Calculated properties

## thortveitite-type In$_2$Si$_2$O$_7$, -2.4% axial strain in the [100] direction
HSE06@PBE results
theoretical smallest direct gap: 4.707 eV